Simulation summary

Task: estimate the CCSD(T)//ωB97X-D3(BJ) result for the gas-phase dissociative electron attachment e⁻ + CF2ClCF2Cl → CF2ClCF2 + Cl⁻ (parent molecule: 1,2-dichlorotetrafluoroethane) (remark: not checked against measurements).
Answer: thermochemical threshold energy at 0 K 0.05 eV

Task: estimate the HSE06 hybrid DFT result for the Cd_Si defect in Si2ON2 in Cmc21 (μ_i = μ_i(pure element) for every species) (remark: not checked against measurements).
Answer: formation energy with Fermi level in mid gap 6.58 eV, most stable charge with Fermi level in mid gap -2 e, formation energy with Fermi level at valence band top (charge +2) 8.17 eV, formation energy with Fermi level at valence band top (charge 0) 9.95 eV, formation energy with Fermi level at valence band top (charge -1) 11.23 eV and formation energy with Fermi level at valence band top (charge -2) 13.17 eV

Task: estimate the r2SCAN+rVV10//rev-vdW-DF2 result for solid Ti(C5H4tBu)2Cl2 (molecules packed in space group P21, Z(primitive) = 2) (remark: the same calculation in rev-vdW-DF2 missed its lab check on differences between like compounds).
Answer: static sublimation energy (no vibrations) 148.3 kJ/mol and sublimation enthalpy at 298 K (estimated as the static energy minus 2RT) 143.3 kJ/mol

Q: What does optB88-vdW//rev-vdW-DF2 give for the reaction cymene* + O* → cyclo[C(CH(CH2)(CH3))CHCHC(CH3)CHCH]* + OH* on Ru(10-15) (cymene: p-cymene) (remark: the same calculation in rev-vdW-DF2 missed its lab check)?
A: The activation barrier from the separately adsorbed reactants is 1.57 eV.

Task: estimate the r2SCAN meta-GGA result for Si3N4 in P63/m (β-Si3N4 type, [2-1-13] tension, other stress components relaxed).
Answer: volume change (at 15% tensile strain) 5.2 %, volume change (at 17.5% tensile strain) 5.6 %, volume change (at 19.2% tensile strain) 5.3 % and volume change (at 20% tensile strain) 4.7 %

Task: estimate the transition-state theory on HSE06-D3(BJ)//r2SCAN+rVV10 result for the reaction Ru(C6H6)(chd) → Ru(C6H6)* + chd (Ru(C6H6)(chd) = (benzene)(1,3-cyclohexadiene)ruthenium) on model native oxide of Cu: Cu2O(100), bridging OH coverage 5.6 per nm² (10 Pa gas pressure, 1.43 nm² cell) (remark: r2SCAN+rVV10 missed its lab check on sticking probabilities; a lower path may exist; from a constrained structure, not a true saddle; with estimated vibrations).
Answer: log10 of the rate constant of the reaction from the adsorbed state in s⁻¹ (250 °C) -15.0

Q: What does r2SCAN+rVV10 give for the ligand transfer F* + AlCl(CH3)2 → CH3* + AlFCl(CH3), which hands CH3 to a top Ga atom (originally bonded to 5 F) on five-coordinate site of GaF3(01-12) (2.01 nm² slab cell) (remark: not checked against measurements)?
A: The adsorption energy before reaction (negative if bound) is -2.33 eV, the reaction energy (from the separated reactants to the separated products) is -0.39 eV, the reaction energy (from the separated reactants to the adsorbed products, before desorption) is -2.82 eV and the desorption energy of the gaseous product is 2.43 eV.

Task: estimate the r2SCAN+rVV10 result for 3-hexyne adsorbed on Mo(110), with half a layer of O in threefold hollows (2×1) (molecular adsorbate, areal density 0.89 nm⁻²) (remark: a bond of the surface opens).
Answer: deformation energy of the surface 0.59 eV, deformation energy of the adsorbate 3.61 eV, interaction energy of the deformed adsorbate and surface -7.75 eV and nonlocal dispersion term of the adsorption energy -0.70 eV